We ran HSE06 on monoclinic HgZn2Cd2STe4 [No. 5] (remark: doubtful: it includes the strain energy of another functional's geometry) and found that its ΔH_mix relative to HgZn4STe4 (I-4) and HgCd4STe4 (I-4) is 3.803 meV/atom.
When triclinic HgZnCd3STe4 [No. 1] is calculated with r2SCANh (remark: doubtful: it includes the strain energy of another functional's geometry), the ΔH_mix relative to HgZn4STe4 (I-4) and HgCd4STe4 (I-4) is 1.911 meV/atom.